When Bi₂Te₂Se (R3̄m) is calculated with HSE06+D3, the average volume per atom is 30.5 Å³ per atom. We ran r²SCAN on the magnesium zinc sulfide Mg₃ZnS₄ (Pmn2₁) and found that its average volume per atom is 21.9 Å³ per atom.